Computed values

SiC (space group P63mc), wurtzite structure, in tension along [2-1-10], other stresses relaxed / r2SCAN / shortest Si-C distance (among the unstrained crystal's neighbours, at the highest stress): 1.87 Å / longest Si-C distance (among the unstrained crystal's neighbours, at the highest stress): 2.18 Å